Simulation summary

According to r²SCAN+D3(BJ), a neutral missing platinum atom (site 3 of 4) in VPt4SSe9 (P3m1) (vs. pure elements, 45 atoms/cell) has a defect formation enthalpy ΔHf of 3.47 eV.

At the DFT-LDA level, a neutral sulfur antisite on the tin site (next to 4 S and 2 Se) in Sn4S3Se4Te (Pm) (vs. pure elements, 24 atoms/cell) (remark: doubtful: it includes the strain energy of another functional's geometry) shows a defect formation enthalpy ΔHf of 2.56 eV.

According to vdW-DF-cx, a neutral missing zinc atom (8-fold site) in Sr3Zn8Ga3 (P-1) (vs. pure elements, 28 atoms/cell) (remark: doubtful: it includes the strain energy of another functional's geometry) has a defect formation enthalpy ΔHf of 1.10 eV.

At the GGA-PBEsol level, a neutral hydrogen interstitial defect in CuIn4AlO8 (F-43m) (vs. pure elements, 28 atoms/cell) shows a defect formation enthalpy ΔHf of 0.07 eV.

According to r2SCAN meta-GGA, a neutral missing magnesium atom in Sr2MgZnBi4 (C2) (vs. pure elements, 32 atoms/cell) has a defect formation enthalpy ΔHf of 1.27 eV.

According to r2SCAN meta-GGA, a neutral missing nickel atom (site 3 of 4) in Mn2PtNi9 (Cmmm) (vs. pure elements, 24 atoms/cell) has a defect formation enthalpy ΔHf of 1.73 eV.

At the PET-OMAD-S (machine-learned potential) level, a neutral silicon antisite on the rhodium site (next to 6 Rh, 2 Si and 4 Ti) in Ti2Rh5Si (Pbam) (vs. pure elements, 32 atoms/cell) shows a defect formation enthalpy ΔHf of 0.39 eV.

According to GGA-PBEsol, a neutral missing ruthenium atom in MgVRu2 (P4/mmm) (vs. pure elements, 32 atoms/cell) has a defect formation enthalpy ΔHf of 1.79 eV.

At the DFT-LDA level, a neutral S vacancy (site 2 of 4) in MgZn3S2Se2 (P3m1) (64-atom cell, from the pure elements) (remark: doubtful: it includes the strain energy of another functional's geometry) shows a defect formation enthalpy ΔHf of 4.29 eV.

According to r²SCAN+rVV10, a neutral Rb vacancy (12-fold site) in Rb3Mn2Br7 (I4/mmm) (24-atom cell, from the pure elements) (remark: not the ground state) has a defect formation enthalpy ΔHf of 4.43 eV.

At the DFT-LDA level, a neutral missing nitrogen atom in Ti6CN2O3 (P-1) (vs. pure elements, 36 atoms/cell) (remark: doubtful: it includes the strain energy of another functional's geometry) shows a defect formation enthalpy ΔHf of 4.90 eV.

At the HSE06 hybrid DFT level, a neutral lithium interstitial defect in PbVAsO6 (P312) (vs. pure elements, 27 atoms/cell) (remark: doubtful: it includes the strain energy of another functional's geometry) shows a defect formation enthalpy ΔHf of -2.44 eV.

At the rev-vdW-DF2 level, a neutral cadmium antisite on the tellurium site (next to 2 Cd and 4 Pb) in PbCdSTe (Pmm2) (vs. pure elements, 32 atoms/cell) (remark: doubtful: it includes the strain energy of another functional's geometry) shows a defect formation enthalpy ΔHf of 1.08 eV.

According to r²SCAN+SOC, a neutral native lutetium interstitial in LuPdSn (P31m) (vs. pure elements, 27 atoms/cell) (remark: doubtful: it includes the strain energy of another functional's geometry) has a defect formation enthalpy ΔHf of 4.17 eV.

At the r2SCAN meta-GGA level, a neutral missing magnesium atom in Mg2AuAg (P4/mmm) (vs. pure elements, 32 atoms/cell) shows a defect formation enthalpy ΔHf of 1.61 eV.

At the DFT-LDA level, a neutral missing oxygen atom in SrZrTeO6 (P312) (vs. pure elements, 27 atoms/cell) (remark: doubtful: it includes the strain energy of another functional's geometry) shows a defect formation enthalpy ΔHf of 3.46 eV.

According to DFT-LDA, a neutral missing lead atom in LiZrRhPb (F-43m) (vs. pure elements, 32 atoms/cell) has a defect formation enthalpy ΔHf of 4.29 eV.

At the GGA-PBEsol level, a neutral missing nickel atom in Ca2Ni2Zn (Immm) (vs. pure elements, 40 atoms/cell) shows a defect formation enthalpy ΔHf of 0.84 eV.

At the AM05 level, a neutral missing zinc atom (site 5 of 6) in ScNi2Zn10 (P-1) (vs. pure elements, 26 atoms/cell) (remark: doubtful: it includes the strain energy of another functional's geometry) shows a defect formation enthalpy ΔHf of 1.35 eV.

At the PET-MAD-S 1.6 (machine-learned potential) level, a neutral palladium antisite on the iridium site in IrPt4Pd3 (C2/m) (vs. pure elements, 32 atoms/cell) shows a defect formation enthalpy ΔHf of -0.51 eV.

According to HSE06 hybrid DFT, a neutral missing phosphorus atom (site 1 of 3) in Ga4P3As (P2221) (vs. pure elements, 32 atoms/cell) (remark: doubtful: it includes the strain energy of another functional's geometry) has a defect formation enthalpy ΔHf of 3.71 eV.

According to HSE06 hybrid DFT, a neutral missing nickel atom in TiNi4Au (F-43m) (vs. pure elements, 24 atoms/cell) (remark: doubtful: it includes the strain energy of another functional's geometry) has a defect formation enthalpy ΔHf of 1.19 eV.

According to r2SCAN meta-GGA, a neutral missing antimony atom (site 3 of 6) in Sb6Se2Te7 (Cm) (vs. pure elements, 45 atoms/cell) (remark: doubtful: it includes the strain energy of another functional's geometry) has a defect formation enthalpy ΔHf of 1.18 eV.

At the mBEEF level, a neutral native zirconium interstitial in ZrTaV2Ge2 (P4mm) (vs. pure elements, 24 atoms/cell) (remark: doubtful: it includes the strain energy of another functional's geometry) shows a defect formation enthalpy ΔHf of 7.27 eV.